First-principles data

[r2SCAN] amorphous multicomponent oxide with In, Ga and Zn cations in a mole ratio of 10:1:1, In atom (bonded to 5 O; 2.78 Å from the defect) at an O vacancy holding two H (charge +2; as one H on metal and a hydroxyl; the missing O was bonded to 3 In and 1 Ga; nearest metals Ga at 1.8 Å, In at 2.2 Å, In at 2.5 Å, In at 2.8 Å and In at 3.6 Å) (remark: not checked against measurements; a learned potential made the glass; includes a lasting rearrangement of the glass; without the cell's charged background, about 0.2 eV higher per unit of positive charge; with the core hole its sign may differ): In 1s binding energy shift without final-state effects, relative to the In average in the defect-free film = 0.62 eV, initial-state In 1s core-level shift (CLS) from the same atom's binding energy in the pristine structure = -0.20 eV
[r2SCAN] non-crystalline In2O3, In atom (bonded to 6 O; 3.14 Å from the defect) at interstitial H (charge +1; as a hydroxyl; nearest metals In at 2.5 Å, In at 2.6 Å, In at 2.7 Å, In at 2.8 Å and In at 3.0 Å) (remark: not checked against measurements; a learned potential made the glass; without the cell's charged background, about 0.2 eV higher per unit of positive charge; with the core hole its sign may differ): In 1s binding energy shift without final-state effects, relative to the In average in the defect-free film = -0.15 eV, initial-state In 1s core-level shift (CLS) from the same atom's binding energy in the pristine structure = 0.01 eV
[r2SCAN] amorphous multicomponent oxide with In, Ga and Zn cations in a mole ratio of 2:3:1, In atom (bonded to 7 O; to 6 O without the defect; 2.68 Å from the defect) at interstitial H (charge +1; as a hydroxyl; nearest metals Zn at 2.5 Å, In at 2.7 Å, Zn at 2.7 Å, In at 2.8 Å and Ga at 3.1 Å) (remark: not checked against measurements; a learned potential made the glass; includes a lasting rearrangement of the glass; without the cell's charged background, about 0.2 eV higher per unit of positive charge; with the core hole its sign may differ): In 1s binding energy shift without final-state effects, relative to the In average in the defect-free film = 0.22 eV, initial-state In 1s core-level shift (CLS) from the same atom's binding energy in the pristine structure = 0.19 eV
[r2SCAN] amorphous multicomponent oxide with In, Ga and Zn cations in a mole ratio of 4:1:1, In atom (bonded to 5 O; 3.92 Å from the defect) at an O vacancy holding two H (charge +2; as one H on metal and a hydroxyl; the missing O was bonded to 3 In and 1 Zn; nearest metals In at 2.1 Å, In at 2.3 Å, Zn at 2.3 Å, In at 2.6 Å and Ga at 3.3 Å) (remark: not checked against measurements; a learned potential made the glass; without the cell's charged background, about 0.2 eV higher per unit of positive charge; with the core hole its sign may differ): In 1s binding energy shift without final-state effects, relative to the In average in the defect-free film = 0.30 eV, initial-state In 1s core-level shift (CLS) from the same atom's binding energy in the pristine structure = 0.07 eV
[r2SCAN] amorphous In-Ga oxide (In:Ga = 3:1), In atom (bonded to 6 O; 3.49 Å from the defect) at interstitial H (charge +1; as a hydroxyl; nearest metals In at 2.5 Å, In at 2.7 Å, In at 2.9 Å, In at 3.2 Å and In at 3.3 Å) (remark: not checked against measurements; a learned potential made the glass; without the cell's charged background, about 0.2 eV higher per unit of positive charge; with the core hole its sign may differ): In 1s binding energy shift without final-state effects, relative to the In average in the defect-free film = 0.01 eV, initial-state In 1s core-level shift (CLS) from the same atom's binding energy in the pristine structure = -0.04 eV
[r2SCAN] amorphous In-Ga-Zn oxide (In:Ga:Zn = 3:1:1), In atom (bonded to 5 O and 1 H; to 6 O without the defect; 1.98 Å from the defect) at an O vacancy holding one H (charge +1; as H on metal; the missing O was bonded to 3 In; nearest metals In at 2.0 Å, In at 2.1 Å, In at 2.3 Å, Zn at 2.8 Å and Ga at 3.3 Å) (remark: not checked against measurements; a learned potential made the glass; includes a lasting rearrangement of the glass; without the cell's charged background, about 0.2 eV higher per unit of positive charge; with the core hole its sign may differ): In 1s binding energy shift without final-state effects, relative to the In average in the defect-free film = 0.12 eV, initial-state In 1s core-level shift (CLS) from the same atom's binding energy in the pristine structure = 0.41 eV
[r2SCAN] In-Ga-O in the amorphous phase (In:Ga at. ratio 1:1), In atom (with a share of the trapped electrons; neighbours O at 2.24, 2.25, 2.29, 2.31 and 2.61 Å; nearest metal Ga at 3.15 Å; 1.74 Å from the defect) at an O vacancy (charge 0; the missing O was bonded to 3 In and 1 Ga; nearest metals In at 1.7 Å, In at 2.0 Å, In at 2.4 Å, Ga at 2.4 Å and Ga at 3.4 Å) (remark: not checked against measurements; a learned potential made the glass; with the core hole its sign may differ): In 1s binding energy shift without final-state effects, relative to the In average in the defect-free film = 0.29 eV, initial-state In 1s core-level shift (CLS) from the same atom's binding energy in the pristine structure = 0.09 eV
[r2SCAN] low-density a-InGaZnO4 (ρ = 5.53 g/cm³), In atom (with a share of the trapped electrons; neighbours O at 2.08, 2.26, 2.28, 2.37 and 2.38 Å; nearest metal Ga at 2.72 Å; 1.91 Å from the defect) at an O vacancy (charge 0; the missing O was bonded to 2 In and 2 Ga; nearest metals Ga at 1.8 Å, In at 1.9 Å, Ga at 2.4 Å, In at 2.6 Å and Ga at 3.4 Å) (remark: not checked against measurements; a learned potential made the glass; with the core hole its sign may differ): In 1s binding energy shift without final-state effects, relative to the In average in the defect-free film = 0.10 eV, initial-state In 1s core-level shift (CLS) from the same atom's binding energy in the pristine structure = -0.04 eV
[r2SCAN] In-Zn-O in the amorphous phase (In:Zn at. ratio 5:1), In atom (bonded to 5 O; 3.86 Å from the defect) at an O vacancy holding two H (charge +2; as one H on metal and a hydroxyl; the missing O was bonded to 2 In and 1 Zn; nearest metals Zn at 1.8 Å, In at 2.2 Å, In at 2.5 Å, In at 3.4 Å and In at 3.4 Å) (remark: not checked against measurements; a learned potential made the glass; without the cell's charged background, about 0.2 eV higher per unit of positive charge; with the core hole its sign may differ): In 1s binding energy shift without final-state effects, relative to the In average in the defect-free film = 0.41 eV, initial-state In 1s core-level shift (CLS) from the same atom's binding energy in the pristine structure = 0.10 eV
[r2SCAN] amorphous In-Ga oxide (In:Ga = 1:2), In atom (bonded to 6 O; 2.51 Å from the defect) at interstitial H (charge -1; as a hydroxyl; nearest metals In at 2.5 Å, In at 2.5 Å, Ga at 2.5 Å, Ga at 2.6 Å and In at 2.6 Å) (remark: not checked against measurements; a learned potential made the glass; metals trap two of the electrons, and in HSE06 such forms are almost never as stable as charge +1; without the cell's charged background, about 0.2 eV higher per unit of positive charge; with the core hole its sign may differ): In 1s binding energy shift without final-state effects, relative to the In average in the defect-free film = -0.18 eV, initial-state In 1s core-level shift (CLS) from the same atom's binding energy in the pristine structure = 0.04 eV
[r2SCAN] amorphous multicomponent oxide with In, Ga and Zn cations in a mole ratio of 5:1:3, In atom (bonded to 5 O; to 4 O without the defect; 3.59 Å from the defect) at an O vacancy with one H 3.0 Å away (charge -1; as H on metal; the missing O was bonded to 1 Ga and 2 Zn; the metals nearest to the vacant site are Ga at 1.6 Å, Zn at 1.7 Å, Zn at 2.0 Å, Zn at 3.0 Å and Zn at 3.2 Å) (remark: not checked against measurements; a learned potential made the glass; it may ionize in a larger cell; metals trap two of the electrons, and in HSE06 such forms are almost never as stable as charge +1; without the cell's charged background, about 0.2 eV higher per unit of positive charge; with the core hole its sign may differ): In 1s binding energy shift without final-state effects, relative to the In average in the defect-free film = 0.05 eV, initial-state In 1s core-level shift (CLS) from the same atom's binding energy in the pristine structure = -0.26 eV